First-principles data

We ran r2SCAN+rVV10 on wurtzite-structure AlN with 16.7% of its cation sites occupied by Lu ((0001) film, biaxial strain ε = -1%, one quasi-random cation arrangement in an Al40Lu8N48 cell) (remark: not checked against measurements) and found that its lattice constant a is 3.175 Å and its lattice constant c is 5.088 Å.

We ran HSE06+rVV10 on r2SCAN+rVV10 geometries on one Al atom on free-standing monolayer h-BN with a four-atom hole (one B and its three neighbours) (where it lands, in a periodic sheet of 68 atoms) and found that its highest filled level relative to the vacuum (on the atom's side) is -3.97 eV and its lowest empty level relative to the vacuum (on the atom's side) is -2.73 eV.

We ran rev-vdW-DF2 on the band of the Ge-H stretch of GeH bonded to Ge and two Si (2 modes per cell) at the reacting site before the step H* + H* → H2(g) (at two bonded surface atoms (Ge-H and Ge-H)) on H-covered Si(110) (1.3 nm² cell) (remark: not checked against measurements) and found that its infrared intensity (per cell, field normal to the surface) is 31 km/mol.

We ran ωB97M-V/SMD//B3LYP-D4 on the first intermediate in the aqueous cleavage of the Si-O bond of Si(OSiH3)F2-OSiH3 (a cluster model of SiO2) by HF with HCl (3 further explicit waters, etchant at 1 mol/L, its parts already together, associative path; at this point: adduct) and found that its Si-O Wiberg bond order (bond to the leaving group) is 0.64, its intrinsic atomic orbital charge on the central Si is 2.00 e and its intrinsic atomic orbital charge on the leaving O is -0.99 e.

When interstitial O in amorphous In-Ga oxide (In:Ga = 1:1) (mean over sites) is calculated with DFT (r2SCAN) (remark: a learned potential made the glass; not checked against measurements, and a related check on crystals missed), the transition level above valence band (0/-2) is 0.79 eV.

When the initial uptake of MoCl5 after the inhibitor butylphosphonic acid (100 Pa; a full layer wherever it stays) on bare Mo(110) versus AlN(0001), with NH2 on three in four of the top Al atoms and NH3 on the rest (precursor at 10 Pa) is calculated with transition-state theory on optB88-vdW//r2SCAN+rVV10 (no better than guessing on published processes) (remark: r2SCAN+rVV10 missed its lab check on sticking probabilities; first steps on ideal surfaces, not a film's selectivity; the limits are for a further step that takes 1 s or no time; this approach missed its lab check on selectivity), the lower limit of log10 of the uptake rate on Mo(110) over that on AlN (250 °C) is -36.0 and the upper limit of log10 of the uptake rate on Mo(110) over that on AlN (250 °C) is 2.9.

We ran LAK on r2SCAN geometries on a Zn atom (neighbours O at 1.90, 1.97 and 2.03 Å; H at 1.65 Å; nearest metal Ga at 2.97 Å; 1.65 Å from the defect) at an O vacancy holding two H (charge +2; as one H on metal and a hydroxyl; the missing O was bonded to 3 In and 1 Zn; nearest metals Zn at 1.7 Å, In at 2.2 Å, In at 2.3 Å, In at 2.5 Å and Zn at 3.0 Å) in amorphous form of InGaZnO4 (remark: such values missed their lab check; a learned potential made the glass) and found that its quadrupole coupling C_Q of ⁶⁷Zn is -20.6 MHz and its field-gradient asymmetry η is 0.60.

When RhF5* → RhF4* + F* on Rh(111) is calculated with optB88-vdW//rev-vdW-DF2 (remark: the same calculation in rev-vdW-DF2 missed its lab check), the activation barrier from the adsorbed reactant is 0.42 eV.

When SiH4 adsorbed on bare hexagonal La2O3(0001) (coverage 0.83 × 10¹⁴ cm⁻², molecular state) is calculated with RPBE-D3//r2SCAN+rVV10 (remark: not checked against measurements), the adsorption energy (negative if bound) is -0.16 eV.

When the reaction Si-O + HF → Si-F + H-O of one molecule with one Si-O bond in Si30C10O55H30 supercell representing OSG (SiCOH) with 1 terminal methyl per 3 Si (attack on the Si of an SiO4 unit at one 1.63 Å bond chosen for a low saddle point, leaving O shared by 2 Si with a bridging angle of 127°) is calculated with PBE0-D3(BJ) on r2SCAN+rVV10 geometries (remark: the glass is a bond-switching model), the theoretical gap of the cell at Γ (before the molecule comes) is 7.95 eV, the theoretical gap of the cell at Γ (with the molecule beside it, before it reacts) is 8.01 eV, the theoretical gap of the cell at Γ (at the transition state) is 7.89 eV and the theoretical gap of the cell at Γ (in the product) is 8.02 eV.

We ran transition-state theory on rev-vdW-DF2//r2SCAN+rVV10 on bis(acetylacetonato)dicarbonylruthenium adsorbed on a full inhibitor layer of bis(dimethylamino)dimethylsilane (bound by SiMe2(NMe2)2 + H* → SiC4H12N* + C2H7N; 2.1 per nm²) on amorphous SiO2 surface bearing 4.1 OH groups per nm² (slab cell with a surface area of 1.45 nm²) (remark: not checked against measurements; one patch of a glass that a learned potential made; the slab has a lower form; with estimated vibrations) and found that its Arrhenius activation energy of molecular desorption (250 °C) is 0.63 eV, its log10 of the rate constant of molecular desorption in s⁻¹ (150 °C) is 11.2 and its log10 of the rate constant of molecular desorption in s⁻¹ (250 °C) is 12.7.

When the gas-phase insertion Ni(tmeda)Cl2 + SiH2 → Ni(SiH2Cl)(tmeda)Cl (tmeda: tetramethylethylenediamine) is calculated with ωB97M-V//ωB97X-D3(BJ) (remark: this method missed its lab check on transition metals' reaction enthalpies), the reaction enthalpy at 298 K is -199.3 kJ/mol, the Gibbs energy of reaction at 100 °C and 1 bar is -131.2 kJ/mol, the Gibbs energy of reaction at 200 °C and 1 bar is -112.8 kJ/mol, the Gibbs energy of reaction at 300 °C and 1 bar is -94.5 kJ/mol and the Gibbs energy of reaction at 400 °C and 1 bar is -76.3 kJ/mol.

We ran r2SCAN-D4//ωB97X-D3(BJ) on gaseous BOBr (name: bromooxoboron) (remark: not checked against measurements) and found that its vertical ionization energy is 11.83 eV, its adiabatic ionization energy is 11.75 eV, its adiabatic electron affinity is 0.60 eV and its anion vertical detachment energy is 2.34 eV.

We ran ωB97X-D3(BJ) on the reactant complex of the gas-phase oxidative addition Ru(tmm)(CO)2 + Si2H6 → Ru(SiH3)2(tmm)(CO)2 (singlet; tmm: trimethylenemethane) and found that its Si-Si distance (bond that the reaction breaks) is 2.32 Å, its Si-Si Mayer bond order (bond that the reaction breaks) is 0.94, its Ru-Si distance (shorter bond that the reaction forms) is 2.50 Å, its Ru-Si Mayer bond order (shorter bond that the reaction forms) is 0.54, its Ru-Si distance (longer bond that the reaction forms) is 3.87 Å and its Ru-Si Mayer bond order (longer bond that the reaction forms) is 0.02.

We ran PBE0-D3(BJ)//ωB97X-D3(BJ) on the gas-phase dissociative ionization e⁻ + Si(OMe) → Si⁺ + OCH3 + 2 e⁻ (remark: not checked against measurements) and found that its thermochemical threshold energy at 0 K is 12.57 eV.

We ran LC-ωPBE-D3(BJ)/SMD//B3LYP-D4 on cleavage of the Si–C bond of SiF3–CH3, a molecular model of a low-κ organosilicate dielectric, by a pair of HF molecules in water (microsolvated by 3 additional H2O, c(preassociated etchant) = 1 mol/L, associative path) (remark: this method missed its lab check) and found that its Gibbs energy barrier at 25 °C (largest rise from the reactants or any minimum reached first) is 143.7 kJ/mol and its log10 of the Eyring rate per bond in s⁻¹ (25 °C, 1 mol/L of preassociated etchant) is -12.4.

When the electron-induced dipolar dissociation of gaseous CHF2 into H⁻ and CF2⁺ is calculated with PBE0-D3(BJ)//ωB97X-D3(BJ) (remark: not checked against measurements), the thermochemical threshold energy at 0 K is 13.44 eV.

When Be-substituted rocksalt MgO (6 Be_Mg per 16-f.u. cell) (one SQS supercell relaxed to zero stress, P1 symmetry) is calculated with r2SCAN+rVV10 (remark: not checked against measurements; the rock-salt cell is probably only metastable; the rock-salt cell is far from its ideal form), the mean bond length of Mg is 2.041 Å, the shortest bond of Mg is 1.916 Å, the effective coordination number of Mg is 5, the largest displacement of Mg from its ideal site is 0.51 Å, the mean bond length of Be is 1.601 Å and the shortest bond of Be is 1.475 Å.

We ran r2SCAN + T-matrix and Boltzmann transport on Ir on Si's site in 4H-SiC (P63mc) (4H polytype, hexagonal (h) Si site, charge +1, no free-carrier scattering, 1e20 defects/cm³, 300 K, relaxation-time approximation) (remark: this method missed its lab check on dopants that give free carriers; the defect's scattering is probably a little low) and found that its phonon frequency (below which 50% of the heat is carried) is 6.2 THz and its phonon mean free path (below which 50% of the heat is carried) is 93 nm.

When a free-standing (100) film of 6 cation layers cut from brookite (Pbca) TiO2 (indexed on a 9.2 × 5.4 × 5.1 Å cell, with 3 H2O taken up on each face per 28 Å² cell) is calculated with r2SCAN+rVV10 (remark: not checked against measurements), the surface stress along the cell's 5.12 Å edge (positive if tensile) is -3.51 N/m, the surface stress perpendicular to the cell's 5.12 Å edge (positive if tensile) is -0.24 N/m and the magnitude of the shear surface stress along the cell's 5.12 Å edge is 0.36 N/m.

When Pd5/Mo(110) (lowest-energy structure found, unreacted with the surface) is calculated with r2SCAN+rVV10 (remark: this method missed its lab check), the binding energy per atom against isolated adatoms (positive if bound) is 0.15 eV, the energy to detach one atom as an isolated adatom is 0.23 eV, the binding energy per atom against free atoms (positive if bound) is 4.95 eV and the energy to split into adsorbed clusters of 3 and 2 atoms is 0.30 eV.

We ran ωB97M-V/SMD//B3LYP-D4 with no outer waters on [Ta(OH)4(H2O)2]⁺(aq) (singlet with a distorted octahedral ligand arrangement) and found that its intrinsic atomic orbital charge on Ta is 2.01 e, its mean intrinsic atomic orbital charge per hydroxide ligand is -0.35 e, its mean intrinsic atomic orbital charge per water ligand is 0.20 e and its intrinsic atomic orbital charge on the most positive H is 0.447 e.

We ran B2GP-PLYP-D3(BJ)//ωB97X-D3(BJ) on the gas-phase bond fission of InH3(AsH3) yielding InH2(AsH3) + H (remark: not checked against measurements) and found that its bond dissociation energy at 0 K is 3.02 eV.

We ran HSE06 on r2SCAN+rVV10 geometries on polar Pca2₁ ZrO2 containing La on 12.5% of cation sites together with compensating O-site vacancies on 3.12% of O sites ((111) film, biaxial strain ε = 0%, one quasi-random cation arrangement in a Zr28La4O62 cell) (remark: not checked against measurements; the polar phase is strongly distorted) and found that its theoretical band gap (counting any defect levels) is 5.16 eV.